Calculations on ordered Mg0.5Zn0.5Se in Cm, #8 with DFT (r2SCAN) yield a formation enthalpy of -1.1 eV per atom.
With LAK, we obtain for Be2Sn2P3Sb in C2 (remark: doubtful: it includes the strain energy of another functional's geometry) a formation enthalpy of -0.1 eV per atom.